Simulation summary

Compound	Case	Functional	Remark	Result
a-InGaZnO4 at a low density of 5.24 g/cm³	Ga atom (neighbours O at 1.82, 1.87, 1.88 and 1.89 Å; nearest metal Zn at 3.10 Å; 2.37 Å from the defect) at interstitial H (charge +1; as a hydroxyl; nearest metals Ga at 2.4 Å, Zn at 2.5 Å, Ga at 2.7 Å, Ga at 3.4 Å and Zn at 3.5 Å)	HSE06 on r²SCAN geometries	such values missed their lab check; a learned potential made the glass	⁷¹Ga NMR quadrupolar coupling parameter C_Q 12.1 MHz; η_Q 0.70
amorphous indium gallium zinc oxide with an atomic ratio of In:Ga:Zn = 2:2:1	Ga atom (bonded to 5 O; 2.95 Å from the defect) at interstitial H (charge +1; as a hydroxyl; nearest metals Ga at 2.4 Å, In at 2.5 Å, Ga at 2.5 Å, Zn at 2.6 Å and Ga at 2.9 Å)	LAK on r²SCAN geometries	such values missed their lab check; a learned potential made the glass	⁷¹Ga NMR quadrupolar coupling parameter C_Q 16.8 MHz
amorphous In-Ga-Zn oxide (In:Ga:Zn = 1:3:2)	Ga atom (bonded to 4 O; 3.88 Å from the defect) at interstitial H (charge -1; as a hydroxyl; nearest metals Zn at 2.2 Å, Ga at 2.5 Å, Ga at 2.7 Å, In at 2.8 Å and Ga at 3.0 Å)	r²SCAN	such values missed their lab check; a learned potential made the glass; it may ionize in a larger cell; metals trap two of the electrons, and in HSE06 such forms are almost never as stable as charge +1; includes a lasting rearrangement of the glass	⁷¹Ga NMR quadrupolar coupling parameter C_Q -15.1 MHz; η_Q 0.57
amorphous In-Ga-Zn oxide (In:Ga:Zn = 1:1:2)	Ga atom (bonded to 4 O; 2.87 Å from the defect) at interstitial H (charge -1; as H on metal; nearest metals Zn at 1.7 Å, In at 1.9 Å, Zn at 2.7 Å, Ga at 2.9 Å and Zn at 3.4 Å)	r²SCAN	such values missed their lab check; a learned potential made the glass; usually not the lowest form at this charge; includes a lasting rearrangement of the glass	⁷¹Ga NMR quadrupolar coupling parameter C_Q 14.4 MHz; η_Q 0.43
amorphous indium gallium zinc oxide with an atomic ratio of In:Ga:Zn = 2:1:1	Ga atom (bonded to 4 O at 1.78 to 1.88 Å), defect-free, quenched sample 5	r²SCAN with semicore states	such values missed their lab check; a learned potential made the glass	⁷¹Ga NMR quadrupolar coupling parameter C_Q -19.7 MHz
a-In-Ga-O (cation ratio In:Ga = 1:2)	Ga atom (bonded to 4 O at 1.82 to 1.87 Å), defect-free, quenched sample 1	r²SCAN	such values missed their lab check; a learned potential made the glass	⁷¹Ga NMR quadrupolar coupling parameter C_Q 17.5 MHz; η_Q 0.50
glassy Ga2O3	Ga atom (bonded to 5 O; 3.52 Å from the defect) at an O vacancy holding one H (charge -1; as H on metal; the missing O was bonded to 3 Ga; nearest metals Ga at 1.7 Å, Ga at 1.9 Å, Ga at 2.2 Å, Ga at 2.7 Å and Ga at 3.2 Å)	HSE06 on r²SCAN geometries	such values missed their lab check; a learned potential made the glass; metals trap two of the electrons, and in HSE06 such forms are almost never as stable as charge +1	⁷¹Ga NMR quadrupolar coupling parameter C_Q -19.4 MHz
amorphous indium gallium zinc oxide with an atomic ratio of In:Ga:Zn = 1:2:1	Ga atom (with a share of the trapped electrons; neighbours O at 1.89, 1.94, 1.95 and 2.07 Å; nearest metal In at 2.75 Å; 1.75 Å from the defect) at an O vacancy (charge 0; the missing O was bonded to 1 In and 2 Ga; nearest metals In at 1.6 Å, Ga at 1.7 Å, Ga at 2.1 Å, Ga at 3.5 Å and Ga at 3.7 Å)	HSE06 on r²SCAN geometries	such values missed their lab check; a learned potential made the glass	⁷¹Ga NMR quadrupolar coupling parameter C_Q 22.4 MHz; η_Q 0.15
a-Ga-Zn-O (cation ratio Ga:Zn = 5:1)	Ga atom (bonded to 5 O; 2.52 Å from the defect) at interstitial H (charge +1; as a hydroxyl; nearest metals Ga at 2.5 Å, Ga at 2.5 Å, Zn at 2.5 Å, Zn at 2.5 Å and Ga at 2.6 Å)	LAK on r²SCAN geometries	such values missed their lab check; a learned potential made the glass; includes a lasting rearrangement of the glass	⁷¹Ga NMR quadrupolar coupling parameter C_Q -24.1 MHz
a-In-Ga-O (cation ratio In:Ga = 1:5)	Ga atom (bonded to 5 O at 1.84 to 2.05 Å), defect-free, quenched sample 2	r²SCAN	such values missed their lab check; a learned potential made the glass	⁷¹Ga NMR quadrupolar coupling parameter C_Q 18.3 MHz; η_Q 0.62
amorphous In-Ga-Zn oxide (In:Ga:Zn = 2:1:2)	Ga atom (bonded to 5 O at 1.90 to 1.99 Å), defect-free, quenched sample 4	r²SCAN	such values missed their lab check; a learned potential made the glass; the sign means little, as η is near 1	⁷¹Ga NMR quadrupolar coupling parameter C_Q -8.0 MHz; η_Q 0.97
amorphous indium gallium zinc oxide with an atomic ratio of In:Ga:Zn = 1:4:1	Ga atom (bonded to 5 O; 3.98 Å from the defect) at interstitial H (charge +1; as a hydroxyl; nearest metals Ga at 2.5 Å, In at 2.7 Å, Ga at 2.8 Å, In at 3.1 Å and Ga at 3.2 Å)	LAK on r²SCAN geometries	such values missed their lab check; a learned potential made the glass	⁷¹Ga NMR quadrupolar coupling parameter C_Q -19.4 MHz